Simulation summary

Compound, Case, Method, Remark, Result
anatase-structured TiO2, "epitaxial (101) film, -3% in-plane biaxial strain, C2/m symmetry", DFT-PBEsol, not checked against measurements, "lowest zone-center optical phonon (24-atom cell, no LO-TO splitting) 63 cm-1; highest zone-center optical phonon (24-atom cell, no LO-TO splitting) 839 cm-1"
"(Al, Ta) co-doped anatase TiO2 (2 Al_Ti + 2 Ta_Ti in 8 f.u.)", "lowest in energy of the arrangements tried, cell shape and volume relaxed, space group C222", DFT-PBEsol, not checked against measurements, "lowest zone-center optical phonon (24-atom cell, no LO-TO splitting) 65 cm-1; highest zone-center optical phonon (24-atom cell, no LO-TO splitting) 847 cm-1"
anatase TiO2 with 2 Ga for Ti and 2 interstitial H in 8 formula units, "lowest arrangement found, stress-free, space group P21", DFT-PBEsol, not checked against measurements, "lowest zone-center optical phonon (26-atom cell, no LO-TO splitting) 74 cm-1; highest zone-center optical phonon (26-atom cell, no LO-TO splitting) 2704 cm-1"
anatase TiO2 with 1 Y for Ti and 1 interstitial Li in 8 formula units, "lowest arrangement found, stress-free, space group P1", DFT-PBEsol, not checked against measurements; functionals give different space groups, "lowest zone-center optical phonon (25-atom cell, no LO-TO splitting) 59 cm-1; highest zone-center optical phonon (25-atom cell, no LO-TO splitting) 834 cm-1"
perovskite (SrTiO3)_8 cell with 1 O missing and Ca occupying 1 of the Ti positions, "lowest in energy of the arrangements tried, cell shape and volume relaxed, space group P1", DFT-PBEsol, not checked against measurements, "lowest zone-center optical phonon (39-atom cell, no LO-TO splitting) 38 cm-1; highest zone-center optical phonon (39-atom cell, no LO-TO splitting) 861 cm-1"
rutile-phase TiO2 with 2 substitutional Si on the Ti sublattice per 8-formula-unit supercell, "SQS, no configurational averaging, zero stress, space group: Cm", DFT-PBEsol, not checked against measurements, "lowest zone-center optical phonon (24-atom cell, no LO-TO splitting) 18 cm-1; highest zone-center optical phonon (24-atom cell, no LO-TO splitting) 832 cm-1"
rutile TiO2 codoped with 2 Sb_Ti and 2 N_O per 8 f.u., "lowest-energy arrangement identified, zero stress, space group Cm (No. 8)", DFT-PBEsol, not checked against measurements, "lowest zone-center optical phonon (24-atom cell, no LO-TO splitting) 44 cm-1; highest zone-center optical phonon (24-atom cell, no LO-TO splitting) 874 cm-1"
perovskite-structured BaTiO3, "epitaxial (001) film, -2% in-plane biaxial strain, P4mm symmetry", DFT-PBEsol, not checked against measurements, "lowest zone-center optical phonon (20-atom cell, no LO-TO splitting) 92 cm-1; highest zone-center optical phonon (20-atom cell, no LO-TO splitting) 782 cm-1"
perovskite SrTiO3 with 3 Sr replaced by Ca in a supercell of 8 formula units, "one quasi-random cell, stress-free, space group Pm", DFT-PBEsol, not checked against measurements, "lowest zone-center optical phonon (40-atom cell, no LO-TO splitting) 52 cm-1; highest zone-center optical phonon (40-atom cell, no LO-TO splitting) 814 cm-1"
anatase cell of 8 TiO2 units in which barium replaces 2 of the titanium atoms and 2 oxygen atoms are missing, "space group P-1, lowest-energy configuration sampled, fully relaxed at zero pressure", DFT-PBEsol, not checked against measurements; the anatase cell is probably only metastable, "lowest zone-center optical phonon (22-atom cell, no LO-TO splitting) 32 cm-1; highest zone-center optical phonon (22-atom cell, no LO-TO splitting) 888 cm-1"
Sc-doped rutile TiO2 with 2 Sc replacing Ti and 1 O vacancy per 8 formula units, "(101) epilayer commensurately strained on RuO2, most stable atomic arrangement identified, sp. gr. P1", DFT-PBEsol, not checked against measurements, "lowest zone-center optical phonon (23-atom cell, no LO-TO splitting) 81 cm-1; highest zone-center optical phonon (23-atom cell, no LO-TO splitting) 846 cm-1"
rutile TiO2 with 1 Zr for Ti in 16 formula units, "stress-free, space group Fmm2", DFT-PBEsol, not checked against measurements, "lowest zone-center optical phonon (48-atom cell, no LO-TO splitting) 33 cm-1; highest zone-center optical phonon (48-atom cell, no LO-TO splitting) 798 cm-1"